crystal & space group & case & theory & nearest-neighbour Cd–Se distance, charge state 0 [Å] & off-center displacement of Cd (charge state 0) [Å] \\
\hline
MgZn7Se8 & F-43m & Cd on Mg's site, an ordered alloy & r2SCAN & 2.63 & 0.02 \\